Calculated properties

Crystal, Symmetry, System, Method, Remark, Substitutional energy [eV]
TaS2 (tantalum disulfide), R-3m, "tantalum-site vanadium, sublattice concentration 1/8", r2SCAN-L, doubtful: it includes the strain energy of another functional's geometry, 0.06
Hg5 Te8 Zn3, P1, "Al_Zn center (site 2 of 3), sublattice concentration 1/6", DFT (LDA), doubtful: it includes the strain energy of another functional's geometry, 0.54
Ca5 Se6 Sr1, C2/m, "As_Se center (site 1 of 2), sublattice concentration 1/18", r2SCAN+rVV10, -, 3.18
Ca1 Ni2 Zn3, P6/mmm, "Cu_Ni center, sublattice concentration 1/12", r2SCAN+rVV10, doubtful: it includes the strain energy of another functional's geometry, 0.31
Ge1 Ru2 Si1, Fm-3m, "Co_Ru center, sublattice concentration 1/16", DFT-HSE06, -, 1.90
As4 Ca1 Ni6, P-6m2, "Zn_Ni center (11-fold site), sublattice concentration 1/18", DFT-r2SCAN, -, 0.69
Ba2 La1 O6 Ta1, R-3, "Sr_La center, sublattice concentration 1/4", DFT-r2SCAN, -, 3.95
beta-W-type Nb3In, -, "niobium-site vanadium, sublattice concentration 1/24", DFT-r2SCAN, -, 0.39